Computed values

We ran GGA-PBEsol on ordered Ge$_{0.2}$Si$_{0.8}$C (Cm, No. 8) (under biaxial strain of +4.5% in the (100) plane) and found that its N(E) within ~0.2 eV of E$_{F}$ is 0.107 states/eV per atom, its strain-induced change in total energy is 28.75 meV per atom and its avg. in-plane stress (+ = tension) is 10.61 GPa.